First-principles data

amorphous In-Ga-Zn oxide (In:Ga:Zn = 1:3:6), O atom (bonded to 1 Ga and 2 Zn; to 1 Ga and 3 Zn without the defect; 3.33 Å from the defect) at an O vacancy (charge +2; the missing O was bonded to 1 Ga and 3 Zn; nearest metals Zn at 2.0 Å, Zn at 2.5 Å, Zn at 2.7 Å, Ga at 2.8 Å and Ga at 3.1 Å) | r2SCAN (remark: not checked against measurements; a learned potential made the glass; includes a lasting rearrangement of the glass; without the cell's charged background, about 0.2 eV higher per unit of positive charge; with the core hole its sign may differ) | initial-state O 1s core-level shift (CLS) from the mean O binding energy in the defect-free film -0.26 eV | initial-state O 1s core-level binding energy shift relative to the same atom in the defect-free structure -0.51 eV
the aqueous cleavage of the Si-Si bond of SiH3-SiH3 (a cluster model of silicon) by water (helped by HF), 3 further explicit waters, etchant at 1 mol/L, direct path with no adduct | r²SCAN-D4/SMD//B3LYP-D4 (remark: this method missed its lab check) | ΔG of the reactant complex vs. separated reactants (25 °C) 27.5 kJ/mol | activation free energy with respect to the isolated reactants at 25 °C (Si–Si scission with Si–O formation and 5 H transfers) 133.5 kJ/mol | Gibbs free energy of the product complex relative to the separated reactants at 25 °C -41.3 kJ/mol
dissociative electron attachment to gas-phase SnH2Cl2 yielding Cl⁻ and SnH2Cl | ωB97M-V//ωB97X-D3(BJ) (remark: not checked against measurements) | thermochemical threshold at 0 K 0.31 eV
gaseous W(vinyl)F5, name: pentafluoro(vinyl)tungsten | binary-encounter-Bethe (BEB) theory on Hartree-Fock orbitals with an ωB97M-V threshold (remark: not checked against measurements; Hartree-Fock's electronic state may differ from DFT's) | 100 eV total electron ionisation (EI) cross-section 11.9 Å² | 200 eV total electron ionisation (EI) cross-section 10.8 Å² | 500 eV total electron ionisation (EI) cross-section 7.04 Å² | 1000 eV total electron ionisation (EI) cross-section 4.47 Å²
amorphous form of In2O3, O atom (bonded to 4 In; 2.78 Å from the defect) (the lower in coupling of 2 such) at interstitial H (charge -1; as H on metal; nearest metals In at 1.8 Å, In at 2.3 Å, In at 2.5 Å, In at 2.5 Å and In at 3.2 Å) | HSE06 on r²SCAN geometries (remark: such values missed their lab check; a learned potential made the glass; usually not the lowest form at this charge) | C_Q(¹⁷O) 2.87 MHz
amorphous InGaZnO4, O atom (bonded to 2 Ga and 1 Zn; to 1 In, 2 Ga and 2 Zn without the defect; 2.70 Å from the defect) at an O vacancy (charge +2; the missing O was bonded to 2 In and 1 Ga; nearest metals Ga at 2.4 Å, In at 2.5 Å, In at 2.5 Å, Ga at 3.0 Å and Zn at 3.1 Å) | r2SCAN (remark: such values missed their lab check; a learned potential made the glass) | C_Q(¹⁷O) -3.30 MHz | asymmetry parameter of the nuclear quadrupole interaction 0.58
amorphous In-Ga-Zn oxide (In:Ga:Zn = 1:3:2), O atom (neighbours Ga at 1.91 Å (which has 3 O), Ga at 2.00 Å (5 O), Zn at 2.05 Å (4 O), Zn at 2.17 Å (4 O); 3.16 Å from the defect) at an O vacancy (charge +1; the missing O was bonded to 1 In, 1 Ga and 2 Zn; nearest metals Ga at 1.6 Å, Zn at 1.9 Å, Zn at 2.3 Å, In at 2.7 Å and Ga at 3.5 Å) | LAK on r²SCAN geometries (remark: a learned potential made the glass; this form is never the stable one in HSE06) | integrated s spin density within the atom's PAW sphere 0.005 electrons | p spin population ρ_p inside the atom's PAW sphere 0.054 electrons
bare (100) face of TiN, reaction butanal → C4H7O* + H* (by C-H scission, on the surface's metal atoms), 10 Pa gas pressure, 1.16 nm² cell | transition-state theory on rev-vdW-DF2//r²SCAN+rVV10 (remark: this method missed its lab check on sticking probabilities) | Arrhenius E_a of the reaction from the adsorbed state at 250 °C 0.92 eV | log10[k(250 °C)/s⁻¹] for the adsorbed precursor state reacting 4.7 | log k_b (base 10, backward reaction, s⁻¹) at 250 °C 4.9 | log10 of the reaction probability per impingement at T = 250 °C -3.0
amorphous Ta2O5 with 4.7 OH per nm², reaction O-H* + Ru(EtCp)2 → O-Ru(EtCp)* + EtCpH (Ru(EtCp)2 = bis(ethylcyclopentadienyl)ruthenium) at a full inhibitor layer of aniline (bound by aniline + OH* → C6H6N* + H2O; 3.9 per nm²), less one molecule per cell,, 1.27 nm² cell | HSE06-D3(BJ)//r²SCAN+rVV10 (remark: not checked against measurements; crowded by its periodic images; from a constrained structure, not a true saddle; one patch of a glass that a learned potential made; the slab has a lower form) | transition-state energy relative to the adsorbed state 1.30 eV
SiO2/Si(110) interface, Si dangling bond (backed by three Si, a centre of the Pb family) near the interface, 0.9 Å into the Si from interface 1, total charge 0, reaction: Si• + HCl → Si-Cl + H | RPBE (remark: one path at one site in one model; the released atom ends up bonded, not free; not checked against measurements) | forward reaction barrier 0.21 eV | reverse reaction barrier 1.17 eV | total-energy change from initial to final state -0.96 eV
tetragonal (P42/nmc) Hf0.5Zr0.5O2 with Y on 6.25% of the cation sites, Sc on 6.25% of the cation sites and compensating vacancies on 3.12% of the O sites, stress-free, one quasi-random Hf14Zr14Y2Sc2O62 cell | HSE06 on r²SCAN+rVV10 geometries (remark: not checked against measurements) | calculated energy band gap (counting any defect levels) 5.68 eV
unsupported 6-cation-layer Hf0.5Zr0.5O2 (110) slab cleaved from the tetragonal P42/nmc phase, indexed on a 3.6 × 3.6 × 5.2 Å cell, Hf and Zr in alternate planes, with 1 × (3 O replaced by 2 N) on each face per 26 Å² cell | one-shot HSE06 on r²SCAN+rVV10 orbitals and geometries (remark: not checked against measurements; the film left that phase as it relaxed, and what it became depends on the search; the k-mesh can miss a band edge) | ionization potential (IP) at the face with the higher vacuum level 7.55 eV | ionization energy of the surface with the lower vacuum level 7.50 eV | E_vac − E_CBM at the surface with the higher vacuum level 3.00 eV | electron affinity relative to the lower of the film's two vacuum levels 2.96 eV | calculated energy band gap (counting any surface states) 4.55 eV
α-quartz SiO2(0001) with 9.7 geminal silanols per nm², etch step (*O)SiF3 + COF2(g) → *OCOF + SiF4(g) (COF2 breaking the last Si-O back bond; once the site has reacted with 1 HF), 1.44 nm² cell | rev-vdW-DF2//r²SCAN+rVV10 (remark: r2SCAN+rVV10 missed its lab check on barriers) | ΔE‡ relative to the adsorbed reactants 2.76 eV | barrier height relative to the separated reactants 2.55 eV | reverse activation barrier with respect to the adsorbed final state 2.61 eV
alpha-beryllium oxide, Co at the Be position | DD-RSH-CAM (remark: less sure for a partly filled d or f shell; a charge may not be stable; the host's gap may be too wide; this method missed its lab check) | (−2/−3) level relative to the valence band maximum 11.65 eV | (−2/−3) level's depth below the conduction band minimum 0.02 eV
a-InZnO (In:Zn = 1:3), Zn atom (bonded to 4 O; to 3 O without the defect; 2.63 Å from the defect) at interstitial H (charge -1; as a hydroxyl; nearest metals Zn at 2.4 Å, Zn at 2.5 Å, Zn at 2.6 Å, Zn at 2.6 Å and Zn at 2.7 Å) | r2SCAN (remark: such values missed their lab check; a learned potential made the glass; it may ionize in a larger cell; metals trap two of the electrons, and in HSE06 such forms are almost never as stable as charge +1) | C_Q(⁶⁷Zn) 26.2 MHz | asymmetry parameter of the nuclear quadrupole interaction 0.49
reaction Ru(tmm)(CO)* → Ru(CO)* + tmm* on Ru/Si-terminated CsCl-type RuSi(110), tmm: trimethylenemethane | RPBE//rev-vdW-DF2 (remark: the barrier may be too low, as DFT didn't follow the whole path; DFT didn't follow the whole path) | activation energy (E_a) relative to the adsorbed reactant state 1.95 eV